Relaxed structures from a DFT study of N on As's site at the As core of the 30° Shockley partial in GaAs (F-43m)

They can include metastable forms and reference structures, such as a clean host or a free molecule. Learned potentials proposed many of the starting structures, and made any amorphous part.

The defect in the dipole's cell (As287Ga288N, charge +2), relaxed in r2SCAN:
576
Lattice="21.4436 -19.6645 0.9696 20.3312 19.6645 -0.8532 0 0 16.0337" pbc="T T T"
As 12.493 9.403 -0.361
Ga 28.766 10.295 -0.289
As 17.181 6.112 -0.185
As 24.162 6.138 -0.155
Ga 19.503 6.928 -0.154
Ga 26.471 6.968 -0.207
As 19.483 9.387 -0.169
As 26.459 9.43 -0.214
Ga 14.827 10.212 -0.236
Ga 21.8 10.201 -0.164
As 14.856 12.676 -0.209
Ga 24.115 13.471 -0.157
As 21.914 2.856 -0.071
Ga 17.232 3.652 -0.117
Ga 24.221 3.681 -0.097
As 21.804 12.658 -0.13
Ga 17.187 13.487 -0.14
As 17.26 15.947 -0.05
As 24.152 15.925 -0.08
Ga 22.022 0.401 0.047
Ga 19.593 16.777 -0.028
As 12.91 -0.567 0.142
Ga 15.161 0.348 0.055
Ga 26.859 -2.859 0.239
Ga 12.623 -3.078 0.32
As 29.296 -6.939 0.403
As 31.644 -3.587 0.396
Ga 31.624 -6.071 0.496
Ga 10.723 -5.876 0.471
N 10.722 -3.851 0.458
As 8.457 -6.913 0.591
Ga 6.122 -2.931 0.717
Ga 33.999 -2.809 0.858
As 6.15 -0.454 0.858
Ga 3.918 0.439 0.965
As 41.229 -0.422 1.098
Ga 38.937 0.414 1.164
As 4.23 2.879 1.2
As 34.164 -0.366 1.287
Ga 6.599 3.663 1.262
As 6.644 6.126 1.369
Ga 34.487 3.759 1.505
As 34.523 6.204 1.539
Ga 8.985 6.924 1.557
Ga 11.328 10.25 1.617
As 9.623 -0.696 1.743
As 11.424 2.795 1.685
As 32.191 2.997 1.678
As 13.686 6.122 1.72
Ga 29.909 7.012 1.67
As 29.89 9.455 1.692
Ga 13.736 3.663 1.799
As 27.624 6.144 1.788
Ga 16.012 6.939 1.803
Ga 22.989 6.936 1.848
As 15.999 9.398 1.781
As 22.964 9.391 1.835
Ga 18.323 10.21 1.832
Ga 25.275 10.205 1.796
As 25.268 12.655 1.827
As 18.422 2.85 1.91
As 25.382 2.859 1.911
Ga 20.737 3.667 1.919
Ga 27.681 3.686 1.85
As 20.676 6.122 1.858
As 18.341 12.67 1.868
Ga 20.661 13.485 1.884
Ga 23.041 16.771 1.95
As 23.215 -0.418 2.049
As 30.043 -0.41 1.955
Ga 25.518 0.404 2.011
As 20.722 15.944 1.971
Ga 9.745 -3.144 2.122
As 16.255 -0.42 2.115
Ga 11.773 0.383 2.068
Ga 18.559 0.401 2.068
As 18.732 -16.786 2.21
Ga 21.045 -15.955 2.172
As 21.03 -3.684 2.19
Ga 16.328 -2.87 2.179
Ga 23.348 -2.872 2.193
As 21.109 -13.501 2.255
Ga 16.498 -12.663 2.314
Ga 23.431 -12.685 2.262
As 16.501 -10.213 2.338
As 23.452 -10.227 2.292
Ga 18.812 -9.403 2.294
Ga 25.779 -9.417 2.335
As 18.785 -6.95 2.276
As 25.769 -6.959 2.308
Ga 21.099 -6.139 2.259
As 14.009 -3.717 2.268
As 28.051 -3.68 2.286
Ga 30.373 -2.823 2.323
Ga 11.848 -9.362 2.427
As 11.819 -6.892 2.434
Ga 14.144 -6.158 2.363
Ga 28.095 -6.138 2.38
Ga 32.168 0.656 2.384
As 30.45 -10.263 2.485
As 32.794 -6.936 2.535
Ga 7.236 -6.196 2.597
As 7.367 -3.765 2.61
Ga 7.516 0.361 2.744
Ga 35.134 -6.152 2.754
As 35.194 -3.69 2.843
Ga 37.549 -2.889 2.93
As 2.839 -0.427 2.97
Ga 0.556 0.422 3.035
As 37.79 -0.433 3.15
Ga 35.504 0.372 3.255
As 7.813 2.791 3.251
As 35.616 2.863 3.463
Ga 33.368 7.028 3.55
Ga 10.174 3.578 3.611
As 10.165 6.065 3.594
As 12.494 9.402 3.648
Ga 31.085 3.855 3.69
As 31.049 6.271 3.679
Ga 12.492 6.926 3.699
Ga 28.734 10.233 3.719
As 14.923 2.851 3.848
As 28.842 2.864 3.843
As 17.187 6.125 3.824
Ga 26.463 6.95 3.798
As 19.491 9.396 3.837
As 26.431 9.401 3.793
Ga 14.825 10.217 3.773
Ga 21.809 10.211 3.842
As 14.848 12.683 3.803
Ga 24.139 13.489 3.846
As 21.911 2.852 3.933
Ga 17.248 3.669 3.896
Ga 24.216 3.67 3.909
As 24.156 6.125 3.851
Ga 19.509 6.938 3.855
As 21.823 12.671 3.875
Ga 17.179 13.488 3.874
As 24.232 15.948 3.903
Ga 22.052 0.399 4.042
Ga 28.914 0.381 3.98
As 17.241 15.948 3.971
Ga 19.571 16.775 3.986
As 19.753 -0.418 4.062
As 26.627 -0.421 4.058
Ga 15.045 0.406 4.095
As 22.189 -16.781 4.172
Ga 17.578 -15.958 4.228
Ga 24.521 -15.954 4.179
As 17.523 -3.687 4.19
As 24.525 -3.691 4.221
Ga 19.841 -2.872 4.172
As 12.728 -0.448 4.199
As 17.64 -13.5 4.303
As 24.588 -13.499 4.27
Ga 19.951 -12.681 4.265
Ga 26.924 -12.692 4.33
As 19.966 -10.223 4.296
Ga 22.284 -9.41 4.292
As 15.322 -6.962 4.344
As 22.265 -6.954 4.273
Ga 17.622 -6.138 4.277
Ga 24.587 -6.146 4.297
Ga 12.934 -2.902 4.309
Ga 26.847 -2.868 4.255
As 13.027 -10.19 4.41
As 26.954 -10.229 4.352
Ga 15.343 -9.407 4.351
As 29.3 -6.935 4.41
As 10.637 -3.677 4.404
As 31.661 -3.584 4.401
Ga 29.288 -9.41 4.461
Ga 10.681 -6.139 4.484
Ga 31.63 -6.069 4.502
As 8.387 -6.988 4.591
Ga 6.243 -2.912 4.678
As 6.426 -0.447 4.816
Ga 34.041 -2.845 4.854
Ga 4.099 0.413 4.931
Ga 32.252 0.653 4.868
As 41.157 -0.423 5.127
Ga 38.867 0.419 5.207
As 4.257 2.869 5.197
Ga 6.61 3.663 5.249
As 34.379 -0.429 5.284
As 6.653 6.128 5.362
Ga 34.505 3.771 5.478
As 34.526 6.215 5.538
As 32.226 2.979 5.641
Ga 8.99 6.927 5.558
Ga 11.329 10.254 5.625
As 11.388 2.784 5.716
As 13.677 6.114 5.734
Ga 29.901 7.008 5.711
As 29.888 9.444 5.712
Ga 13.723 3.651 5.817
Ga 27.67 3.683 5.83
As 27.615 6.139 5.798
Ga 16.008 6.936 5.812
As 15.998 9.397 5.787
As 22.959 9.388 5.844
Ga 18.325 10.209 5.838
Ga 25.269 10.196 5.808
As 25.261 12.646 5.841
As 18.435 2.858 5.917
As 25.373 2.854 5.92
Ga 20.746 3.67 5.927
As 20.679 6.124 5.865
Ga 22.991 6.934 5.854
As 18.348 12.669 5.872
Ga 20.669 13.487 5.886
Ga 23.069 16.779 5.93
As 30.241 -0.352 5.95
Ga 18.589 0.407 6.044
Ga 25.479 0.399 6.048
As 20.744 15.946 5.962
As 16.298 -0.421 6.063
As 23.185 -0.423 6.075
As 18.717 -16.783 6.223
Ga 21.034 -15.952 6.184
As 21.016 -3.685 6.196
Ga 16.402 -2.874 6.21
Ga 23.335 -2.876 6.201
As 21.103 -13.497 6.265
Ga 16.502 -12.661 6.32
Ga 23.425 -12.676 6.271
As 16.499 -10.212 6.349
As 23.452 -10.219 6.301
Ga 18.809 -9.401 6.302
Ga 25.781 -9.409 6.344
As 18.781 -6.946 6.287
As 25.776 -6.949 6.316
Ga 21.095 -6.139 6.27
As 14.114 -3.71 6.293
As 28.072 -3.66 6.291
Ga 30.4 -2.787 6.321
Ga 11.63 0.383 6.27
Ga 11.873 -9.436 6.441
As 11.862 -6.997 6.439
Ga 14.159 -6.162 6.351
Ga 28.106 -6.124 6.386
As 30.453 -10.261 6.49
As 32.791 -6.934 6.546
Ga 7.234 -6.22 6.623
Ga 9.529 -3.01 6.58
As 7.238 -3.781 6.702
Ga 35.131 -6.149 6.774
As 35.181 -3.687 6.88
As 2.881 -0.417 6.91
Ga 7.362 0.434 6.944
Ga 37.532 -2.875 6.954
Ga 0.59 0.422 6.99
As 9.523 -0.621 7.247
As 37.706 -0.412 7.206
Ga 35.407 0.454 7.343
As 7.764 2.853 7.285
As 35.593 2.918 7.483
Ga 10.153 3.604 7.632
As 10.157 6.083 7.606
Ga 33.369 7.002 7.571
Ga 31.085 3.731 7.679
As 31.068 6.183 7.68
Ga 12.489 6.934 7.709
As 12.496 9.408 7.656
Ga 28.723 10.223 7.728
As 28.813 2.883 7.842
As 17.194 6.135 7.832
Ga 26.455 6.936 7.81
As 19.488 9.398 7.848
As 26.425 9.388 7.803
Ga 14.83 10.216 7.781
As 14.859 12.679 7.808
Ga 28.998 0.438 7.915
As 14.947 2.853 7.854
As 21.91 2.851 7.946
Ga 17.258 3.682 7.9
Ga 24.216 3.669 7.92
As 24.149 6.122 7.862
Ga 19.513 6.942 7.863
Ga 21.805 10.208 7.852
As 21.811 12.665 7.887
Ga 17.191 13.49 7.877
Ga 24.123 13.476 7.858
As 24.157 15.932 7.934
As 26.695 -0.411 8.035
As 17.271 15.949 7.967
Ga 19.609 16.778 7.99
As 19.719 -0.416 8.084
Ga 15.213 0.415 8.073
Ga 22.022 0.397 8.065
As 22.198 -16.782 8.17
Ga 17.576 -15.952 8.245
Ga 24.528 -15.955 8.175
As 17.553 -3.684 8.231
As 24.527 -3.684 8.227
Ga 19.859 -2.869 8.197
As 12.969 -0.456 8.16
As 17.636 -13.495 8.316
As 24.592 -13.5 8.268
Ga 19.949 -12.677 8.277
Ga 26.928 -12.699 8.33
As 19.965 -10.22 8.305
Ga 22.284 -9.407 8.302
As 22.268 -6.95 8.281
Ga 17.617 -6.138 8.293
Ga 24.591 -6.142 8.304
Ga 12.984 -2.916 8.31
Ga 26.852 -2.861 8.255
As 13.025 -10.215 8.449
As 26.955 -10.234 8.357
Ga 15.336 -9.41 8.364
As 15.311 -6.959 8.355
As 29.295 -6.938 8.419
As 31.643 -3.586 8.413
Ga 29.287 -9.413 8.468
Ga 10.728 -6.296 8.486
Ga 31.624 -6.07 8.513
As 10.753 -3.887 8.487
As 8.393 -7.008 8.607
Ga 6.119 -2.897 8.728
Ga 33.999 -2.808 8.875
As 6.15 -0.425 8.872
Ga 3.912 0.444 8.981
As 41.232 -0.421 9.115
Ga 38.939 0.414 9.181
As 4.224 2.885 9.217
As 34.164 -0.364 9.304
Ga 6.586 3.688 9.279
As 6.64 6.144 9.385
Ga 34.485 3.765 9.528
As 34.518 6.211 9.57
Ga 8.985 6.929 9.575
Ga 11.33 10.252 9.635
As 11.428 2.808 9.701
As 32.19 2.998 9.697
As 13.689 6.131 9.738
Ga 29.906 6.999 9.69
As 29.89 9.437 9.71
As 9.588 -0.628 9.781
Ga 13.742 3.675 9.817
As 27.62 6.134 9.807
Ga 16.016 6.946 9.822
As 16.002 9.404 9.799
Ga 18.326 10.214 9.85
Ga 25.27 10.2 9.816
As 25.267 12.652 9.846
As 18.429 2.857 9.929
As 25.379 2.854 9.929
Ga 20.741 3.67 9.938
Ga 27.679 3.678 9.869
As 20.676 6.124 9.876
Ga 22.989 6.935 9.867
As 22.96 9.39 9.853
As 18.345 12.674 9.885
Ga 20.666 13.488 9.902
As 30.043 -0.409 9.973
Ga 25.517 0.4 10.029
As 20.741 15.947 9.994
Ga 23.067 16.773 9.982
As 16.272 -0.416 10.133
As 23.213 -0.421 10.068
Ga 11.768 0.396 10.094
Ga 18.569 0.407 10.089
As 18.732 -16.785 10.226
Ga 21.045 -15.955 10.188
As 21.024 -3.683 10.218
Ga 16.401 -2.87 10.239
Ga 23.343 -2.874 10.215
As 21.109 -13.5 10.27
Ga 16.495 -12.662 10.334
Ga 23.431 -12.684 10.278
As 23.451 -10.226 10.308
Ga 18.808 -9.402 10.314
As 25.768 -6.959 10.325
As 18.785 -6.948 10.297
Ga 21.099 -6.138 10.279
As 14.11 -3.706 10.329
As 28.048 -3.68 10.302
Ga 30.371 -2.823 10.339
As 16.497 -10.213 10.361
Ga 25.779 -9.418 10.351
Ga 14.154 -6.158 10.37
Ga 28.094 -6.137 10.397
Ga 32.168 0.657 10.402
As 30.451 -10.259 10.502
Ga 11.873 -9.432 10.487
As 11.859 -6.992 10.51
Ga 9.565 -3.01 10.46
As 32.795 -6.934 10.552
Ga 7.241 -6.208 10.629
As 7.265 -3.764 10.681
Ga 35.136 -6.151 10.77
Ga 7.507 0.414 10.759
As 35.197 -3.689 10.858
Ga 37.553 -2.889 10.945
As 2.845 -0.424 10.992
Ga 0.559 0.421 11.053
As 37.792 -0.433 11.166
Ga 35.506 0.372 11.272
As 7.799 2.826 11.271
As 35.617 2.863 11.481
Ga 10.172 3.582 11.627
As 10.164 6.068 11.612
Ga 33.368 7.029 11.597
Ga 31.086 3.855 11.711
As 31.048 6.271 11.702
Ga 12.492 6.927 11.718
As 12.495 9.404 11.666
Ga 28.735 10.232 11.731
As 17.187 6.124 11.842
Ga 26.463 6.949 11.816
As 26.432 9.4 11.81
Ga 14.825 10.218 11.791
As 14.848 12.684 11.82
As 14.921 2.85 11.864
As 28.842 2.864 11.863
Ga 17.246 3.668 11.913
Ga 24.216 3.669 11.928
As 24.156 6.125 11.869
Ga 19.508 6.938 11.873
As 19.491 9.396 11.857
Ga 21.81 10.211 11.862
As 21.825 12.671 11.895
Ga 17.18 13.488 11.891
Ga 24.141 13.49 11.868
Ga 28.914 0.381 11.998
As 21.911 2.851 11.953
As 17.244 15.948 11.987
As 24.242 15.948 11.96
Ga 19.574 16.774 12.003
As 19.755 -0.42 12.085
As 26.627 -0.422 12.076
Ga 15.043 0.403 12.104
Ga 22.053 0.398 12.063
As 22.189 -16.782 12.189
Ga 17.579 -15.959 12.246
Ga 24.52 -15.952 12.199
As 24.526 -3.692 12.24
Ga 19.847 -2.873 12.217
As 12.725 -0.451 12.214
As 17.641 -13.5 12.321
As 24.588 -13.498 12.287
Ga 19.952 -12.681 12.283
As 19.967 -10.223 12.313
Ga 22.285 -9.411 12.309
As 22.265 -6.954 12.291
Ga 17.624 -6.138 12.303
Ga 24.588 -6.147 12.315
As 17.532 -3.687 12.263
Ga 12.932 -2.906 12.325
Ga 26.847 -2.868 12.273
Ga 26.923 -12.691 12.353
As 26.954 -10.227 12.371
Ga 15.341 -9.404 12.377
As 15.322 -6.958 12.363
As 29.3 -6.934 12.427
As 31.661 -3.584 12.417
As 13.028 -10.189 12.488
Ga 29.288 -9.409 12.479
Ga 10.681 -6.135 12.503
Ga 31.63 -6.069 12.518
As 8.389 -6.989 12.621
As 10.639 -3.671 12.594
Ga 6.254 -2.908 12.762
As 6.43 -0.444 12.83
Ga 34.042 -2.846 12.868
Ga 32.252 0.651 12.886
Ga 4.103 0.413 12.956
As 41.16 -0.424 13.145
Ga 38.869 0.417 13.224
As 4.257 2.869 13.217
As 34.379 -0.431 13.3
Ga 6.609 3.662 13.281
As 6.652 6.126 13.387
Ga 34.508 3.764 13.5
As 34.532 6.207 13.568
Ga 8.989 6.926 13.577
Ga 11.328 10.253 13.643
As 11.381 2.768 13.731
As 32.228 2.977 13.66
Ga 29.905 7.021 13.731
As 29.889 9.462 13.732
Ga 13.713 3.637 13.835
Ga 27.672 3.69 13.849
As 13.673 6.104 13.752
As 27.619 6.149 13.816
Ga 16.002 6.929 13.83
As 15.995 9.391 13.805
Ga 25.273 10.198 13.828
As 18.427 2.85 13.935
As 25.376 2.859 13.938
Ga 20.74 3.667 13.946
As 20.677 6.121 13.883
Ga 22.991 6.934 13.873
As 22.962 9.387 13.863
Ga 18.321 10.205 13.856
As 25.259 12.646 13.861
As 18.344 12.665 13.889
Ga 20.665 13.485 13.904
As 30.242 -0.353 13.968
As 20.734 15.944 13.985
Ga 23.055 16.777 13.96
As 16.283 -0.429 14.079
As 23.189 -0.422 14.094
Ga 18.578 0.4 14.063
Ga 25.481 0.402 14.067
As 18.719 -16.784 14.24
Ga 21.036 -15.953 14.201
As 21.028 -3.686 14.226
Ga 23.344 -2.874 14.224
As 21.105 -13.498 14.281
Ga 16.504 -12.66 14.339
Ga 23.427 -12.677 14.29
As 23.454 -10.22 14.318
Ga 18.813 -9.402 14.322
As 18.784 -6.949 14.309
As 25.778 -6.95 14.334
Ga 21.097 -6.14 14.291
As 28.075 -3.66 14.308
Ga 16.337 -2.877 14.265
Ga 30.402 -2.787 14.338
Ga 11.624 0.364 14.291
As 16.503 -10.211 14.37
Ga 25.782 -9.41 14.363
Ga 14.148 -6.148 14.358
Ga 28.107 -6.124 14.404
As 14.015 -3.708 14.367
As 30.452 -10.262 14.508
Ga 11.85 -9.36 14.502
As 11.828 -6.891 14.516
As 32.791 -6.934 14.563
Ga 7.227 -6.218 14.655
Ga 35.13 -6.15 14.79
As 7.323 -3.788 14.772
As 35.179 -3.688 14.895
Ga 9.694 -3.143 14.906
As 2.881 -0.42 14.93
Ga 37.529 -2.877 14.968
Ga 0.591 0.422 15.009
Ga 7.374 0.383 14.964
As 37.708 -0.415 15.222
As 9.546 -0.689 15.279
As 7.776 2.814 15.302
Ga 35.408 0.447 15.36
As 35.598 2.908 15.501
Ga 10.153 3.594 15.649
As 10.155 6.074 15.623
Ga 33.367 7.014 15.587
Ga 31.087 3.735 15.695
As 31.069 6.189 15.697
Ga 12.487 6.928 15.725
Ga 29 0.441 15.932
As 14.915 2.804 15.871
As 28.815 2.887 15.859
As 19.716 -0.415 16.1
As 26.698 -0.409 16.052
As 22.198 -16.783 16.188
Ga 24.53 -15.958 16.196
As 17.539 -3.688 16.247
As 24.536 -3.684 16.245
Ga 19.849 -2.867 16.214
Ga 17.578 -15.954 16.261
As 17.64 -13.497 16.332
As 24.592 -13.502 16.287
Ga 19.952 -12.679 16.294
As 19.97 -10.223 16.322
Ga 22.288 -9.409 16.319
As 22.272 -6.952 16.299
Ga 17.609 -6.143 16.31
Ga 24.594 -6.141 16.322
Ga 26.929 -12.703 16.354
As 26.955 -10.236 16.377
Ga 15.338 -9.398 16.381
As 15.3 -6.95 16.371
As 13.025 -10.196 16.466
Ga 29.287 -9.414 16.486
